Calculated properties

Q: What does DFT-PBEsol give for CsCl-type AuLi (remark: doubtful)?
A: The a is 3.086 Å and the average distance from each atom to its closest neighbor is 2.672 Å.

Q: What does DFT-PBEsol give for Sc<sub>2</sub>PBr in P4/mmm, No. 123?
A: The a is 4.698 Å, the c lattice constant is 3.268 Å, the density ρ is 4.623 g/cm³, the average distance from each atom to its closest neighbor is 2.861 Å, the min. Sc–1NN distance is 2.861 Å and the longest Sc–neighbour distance in the first coordination sphere is 2.861 Å.

Task: estimate the DFT-PBEsol result for Pt<sub>6</sub>CoMn in P4mm, No. 99.
Answer: a 3.851 Å, c lattice constant 7.714 Å, density ρ 18.64 g/cm³ and average distance from each atom to its closest neighbor 2.705 Å

Q: What does DFT-r2SCAN give for SnTiPb<sub>2</sub>O<sub>6</sub> in P4/mmm, No. 123?
A: The a is 4.021 Å, the c lattice constant is 7.995 Å, the density ρ is 8.696 g/cm³ and the average distance from each atom to its closest neighbor is 2.140 Å.

Q: What does DFT-PBE give for ZrMnO<sub>3</sub> in R3c, No. 161 (-1% biaxial strain in the (0001) plane)?
A: The a is 5.351 Å, the c lattice constant is 14.75 Å, the density ρ is 5.290 g/cm³, the average distance from each atom to its closest neighbor is 2.063 Å, the min. Zr–1NN distance is 2.057 Å and the longest Zr–neighbour distance in the first coordination sphere is 2.192 Å.

Task: estimate the DFT-PBE result for Al<sub>2</sub>InN<sub>3</sub> in P3m1, No. 156 (+2% uniaxial strain along [11-20]).
Answer: a 3.253 Å, c lattice constant 8.060 Å, density ρ 4.677 g/cm³, average distance from each atom to its closest neighbor 1.935 Å, min. Al–1NN distance 1.871 Å and longest Al–neighbour distance in the first coordination sphere 1.989 Å

Task: estimate the DFT-PBE result for AgCl in P63mc.
Answer: a 4.300 Å, c lattice constant 6.925 Å, density ρ 4.292 g/cm³ and average distance from each atom to its closest neighbor 2.618 Å
When AgCl (cerargyrite, Fm-3m) is measured, the density is 5.6 g/cm³.

Task: estimate the DFT-PBE result for TiLa<sub>2</sub>BaO<sub>6</sub> in R32, No. 155 (at 8 GPa).
Answer: a 6.106 Å, c lattice constant 15.26 Å, density ρ 5.652 g/cm³, average distance from each atom to its closest neighbor 2.090 Å and volumetric strain -9.835 %